* PbCd4Te2Se3 (No. 8): GAM hole conductivity effective mass (directional harmonic mean) 2.111 m0
* Sn3P4 (P-43m): AK13 hole conductivity effective mass (directional harmonic mean) 0.405 m0
* LaZrBiO6 (No. 149): r2SCAN+D3(BJ)-ATM (remark: doubtful) hole conductivity effective mass (directional harmonic mean) 3.166 m0
* HfPt2O6 (No. 162): DFT (r2SCAN) (remark: doubtful) hole conductivity effective mass (directional harmonic mean) 2.155 m0
* Na3AsSe4 (No. 217): DFT-PBEsol hole conductivity effective mass (directional harmonic mean) 0.721 m0, VRH shear modulus G 4.92 GPa, E_Hill 13.79 GPa, elastic modulus C11 38.68 GPa, elastic modulus C12 15.17 GPa
* NaAg3ZrSe4 (No. 215): r2SCAN+rVV10 hole conductivity effective mass (directional harmonic mean) 0.639 m0
* SrPbZn2O2S2 (No. 156): rev-vdW-DF2 (remark: doubtful) hole conductivity effective mass (directional harmonic mean) 1.423 m0
* Sc2InAlN4 (No. 65): TPSS hole conductivity effective mass (directional harmonic mean) 0.298 m0
* Ba2LaAuO6 (No. 225): DFT-PBEsol (remark: doubtful) hole conductivity effective mass (directional harmonic mean) 2.274 m0
* Mg4Zn4Se3S5 (P1): DFT (r2SCAN) hole conductivity effective mass (directional harmonic mean) 0.572 m0, ω_max(Γ) of the simulation cell 357.4 cm^-1, ΔH_mix relative to MgZnS2 (Pna21) and MgZnSe2 (Pna21) 2.126 meV/atom
* Mg4Cd2TeSe5 (P1): DFT-PBEsol hole conductivity effective mass (directional harmonic mean) 0.484 m0, VRH shear modulus G 13.95 GPa, E_Hill 38.03 GPa, ω_max(Γ) of the simulation cell 285.9 cm^-1, ΔH_mix relative to Mg2CdTe3 (Cmc21) and Mg2CdSe3 (Cmc21) 7.634 meV/atom, Poisson's ratio (Hill) 0.363
* ordered Zn0.5Cd0.5At2 (No. 82), superlattice with 1/1 periodicity: DFT-PBEsol hole conductivity effective mass (directional harmonic mean) 0.391 m0, VRH shear modulus G 5.55 GPa, E_Hill 14.00 GPa, ω_max(Γ) of the simulation cell 159.5 cm^-1, Poisson's ratio (Hill) 0.262, polycrystalline longitudinal sound velocity 1.584 km s⁻¹
* Cd4ZnHgSe6 (No. 1): DFT-PBEsol (remark: doubtful: the gap is so narrow that the bands may be inverted) hole conductivity effective mass (directional harmonic mean) 0.086 m0
* Ca3PBr3 (No. 221): r2SCAN+D3(BJ)-ATM hole conductivity effective mass (directional harmonic mean) 0.444 m0
* Ge3S5Te (No. 157): mTASK (remark: doubtful) hole conductivity effective mass (directional harmonic mean) 0.588 m0
* In2Al5As5Sb2 (No. 160): DFT (r2SCAN) hole conductivity effective mass (directional harmonic mean) 0.214 m0
* In3Ga2P2As3 (C2): DFT-PBEsol (remark: doubtful: the gap is so narrow that the bands may be inverted) hole conductivity effective mass (directional harmonic mean) 0.061 m0
* LaLuCu2O2Te2 (No. 99): DFT-PBEsol hole conductivity effective mass (directional harmonic mean) 0.346 m0, VRH shear modulus G 22.19 GPa, E_Hill 60.97 GPa, elastic modulus C11 161.6 GPa, elastic modulus C12 48.09 GPa
* NaLiGa2Te4 (No. 82): mBEEF hole conductivity effective mass (directional harmonic mean) 0.462 m0
* BaCaTi2O6 (No. 146): DFT (r2SCAN) hole conductivity effective mass (directional harmonic mean) 2.195 m0, ω_max(Γ) of the simulation cell 726.2 cm^-1, ΔH_mix relative to CaTiO3 (R-3) and BaTiO3 (R-3) 8.352 meV/atom
* BaPtAs2O8 (No. 12): DFT-PBEsol (remark: doubtful) hole conductivity effective mass (directional harmonic mean) 2.323 m0
* Mg4O3F2 (No. 12): DFT (r2SCAN) hole conductivity effective mass (directional harmonic mean) 2.578 m0
* YRhTe (No. 216): DFT (r2SCAN) hole conductivity effective mass (directional harmonic mean) 0.155 m0, VRH shear modulus G 48.78 GPa, E_Hill 126.9 GPa, elastic modulus C11 177.5 GPa, elastic modulus C12 70.12 GPa
* GaAl4N5 (I4/m): WC hole conductivity effective mass (directional harmonic mean) 0.655 m0
* CaLa2TiO6 (No. 12): DFT (r2SCAN) hole conductivity effective mass (directional harmonic mean) 1.917 m0
* Mg2Zn4S3Te3 (No. 156): LAK hole conductivity effective mass (directional harmonic mean) 0.357 m0
* LaInSe2 (No. 160): DFT-PBEsol hole conductivity effective mass (directional harmonic mean) 0.290 m0, VRH shear modulus G 14.17 GPa, E_Hill 37.60 GPa, elastic modulus C11 57.72 GPa, elastic modulus C12 28.07 GPa
* H5NI2 (Imm2): vdW-DF3-opt1 hole conductivity effective mass (directional harmonic mean) 1.086 m0, VRH shear modulus G 4.64 GPa, E_Hill 12.43 GPa, Poisson's ratio (Hill) 0.339
* Al2Ga2AsSb3 (No. 25): DFT (r2SCAN) hole conductivity effective mass (directional harmonic mean) 0.143 m0, ω_max(Γ) of the simulation cell 338.4 cm^-1, ΔH_mix relative to Ga4AsSb3 (Pmm2) and Al4AsSb3 (Pmm2) 4.528 meV/atom
* K2ZrCl2I4 (No. 12): DFT-PBEsol hole conductivity effective mass (directional harmonic mean) 0.962 m0
* BaSr2O3 (Immm): r2SCAN+rVV10 (remark: doubtful) hole conductivity effective mass (directional harmonic mean) 0.938 m0
* Mg7Se6Te (No. 160): DFT-PBEsol hole conductivity effective mass (directional harmonic mean) 0.492 m0, VRH shear modulus G 14.35 GPa, E_Hill 38.95 GPa, elastic modulus C11 69.46 GPa, elastic modulus C12 35.47 GPa